HSE06 gives PbNb2O6 (space group C2/c) a calculated band gap of 4.0 eV.
r2SCAN predicts that a neutral N vacancy in GdMoN3 (space group C2/c) (N-rich) has a defect formation energy of 2.6 eV.
r2SCAN gives GdIr2Si2 (space group I4/mmm) a shear modulus of 117 GPa and a Young's modulus of 289 GPa.
r2SCAN gives Zr2Co5AlB2 (space group P4/mbm) an energy of formation of -0.5 eV/atom.
r2SCAN predicts that Fe5Co4Si (space group Cmmm) has a bulk modulus of 204 GPa.
r2SCAN gives NaMg3Ga3Te8 (space group P-4) a volume of 33 Å³/atom.
r²SCAN+rVV10 gives the (0001) surface of 1T-TiS2 (space group P-3m1) a semilocal electron affinity of 5.96 eV and a semilocal ionisation energy of 6.09 eV.
r2SCAN predicts that Zr3Co5Si (space group P-3m1) has a largest atomic moment of 1.62 μB, a magnetisation of 0.00 T, a size of the spin polarisation at Fermi level of 0.00 % and a lead of parallel spins over the best other order of -5 meV per magnetic atom.
r2SCAN gives Al2SbP (space group I-42d) a density of 3.50 g/cm³, an energy above competing phases of 40 meV/atom and a cohesive energy of 3.75 eV/atom.
HSE06 gives SiS2 (space group I-42d) a calculated least direct gap of 4.01 eV.
r²SCANh gives BaSn3O4 (space group P-62c) a calculated least direct gap of 2.47 eV, a calculated band gap with spin-orbit coupling of 2.44 eV, a density of 5.96 g/cm³ and an energy above competing phases of 122 meV/atom.
r2SCAN gives La2Si2O7 (space group P-1) a density of 4.81 g/cm³ and a cohesive energy of 6.80 eV/atom. In experiments on La2Si2O7 (monoclinic, P21/c), the density is 4.85 g/cm³.
r2SCAN predicts that Dy3Sc2Ga3O12 (space group Ia-3d) has an energy of formation of -3.3 eV/atom.
r2SCAN gives CuIn3P2S2 (space group P-4m2) a volume of 23 Å³/atom.
HSE06, as a correction to r²SCAN+rVV10 predicts that La3Cu3Sb4 (110) (space group I-43d) (remark: about 1.0 eV more on a face of like energy) has an ionisation energy by HSE06 at the most stable face of 3.61 eV and an electron affinity by HSE06 of 3.09 eV.
r²SCAN+rVV10 gives BaAlON (space group Cmce) a density of 5.12 g/cm³, an energy above competing phases of 63 meV/atom and a cohesive energy of 5.60 eV/atom.
r²SCAN+U+rVV10 predicts that V2O5 (space group P4/nmm) has a shear modulus of 39 GPa and a Young's modulus of 98 GPa.
HSE06 predicts that NaRuO4 (space group I41/a) has a largest atomic moment of 0.38 μB, a magnetisation of 0.00 T and a lead of parallel spins over the best other order of -14 meV per magnetic atom.
r2SCAN gives MnGaO3 (101) (space group P-1) a surface energy of 1.2 J/m2.
HSE06 predicts that Tl2SiO5 (space group C2/c) has a calculated band gap of 1.6 eV.
r2SCAN gives Nb6In3C4 (space group P-6m2) a shear modulus of 105 GPa and a Young's modulus of 262 GPa.
r²SCAN+rVV10 gives SrIn2As2 (space group P6_3/mmc) a shear modulus of 33 GPa and a Young's modulus of 82 GPa.
derived from HSE06, and from the study of self-trapping (r²SCAN+rVV10, with the carrier's self-interaction removed) gives elpasolite Cs2NaScBr6 a calculated band gap less the depth of the self-trapped hole's level of 2.59 eV.
r2SCAN gives Sc3WRu4 (321) (space group Im-3m) a surface energy of 2.5 J/m2.
r2SCAN gives the (001) surface of Sc5Te4Se4 (space group P-1) a work function of 6.8 eV.
r2SCAN gives Hf3BO (201) (space group Pnma) a surface energy of 2.3 J/m2.
r²SCAN+rVV10 predicts that CsSc2Zr4N7 (space group P-6m2) has a density of 6.11 g/cm³, a cohesive energy of 6.58 eV/atom and a states at Fermi level of 0.179 per eV per atom.
r2SCAN gives TlNb3O8 (space group Cmcm) a calculated band gap of 2.8 eV.
r2SCAN predicts that Ca3N2 (space group C2/m) has a mean surface energy of the equilibrium shape of 0.65 J/m², a share of the equilibrium shape on its main form of face of 43 %, a flatness of the equilibrium shape of 1.96, an elongation of the equilibrium shape of 1.04, a sphericity of the equilibrium shape of 0.84 and a formation energy of a 5 nm particle of -0.770 eV per atom.
HSE06 predicts that Ti8Sn15TeO48 (space group Cmm2) has a calculated band gap of 2.4 eV.
r2SCAN gives Ir2BiSb5 (110) (space group C2/m) (remark: on the BiSb2 side of (110), with the saddle 0.01 eV below the gas) a barrier to splitting gaseous H2 in r2SCAN of 0 eV.
r²SCAN+rVV10, against HSE06's band edges predicts that interstitial H in Sb4Se3S3 (space group P21/m) has a defect's deepest level, from the nearer band edge of 0.43 eV, a defect's donor level, below the conduction-band bottom of 0.43 eV, a defect's acceptor level, above the valence-band top of 1.10 eV and a formation energy of interstitial H⁺ at the valence-band top of 0.02 eV.